MACE-MPA-0 (machine-learned potential) run on Hf3TaCN3 (Pmmm) finished: K0 = 305 GPa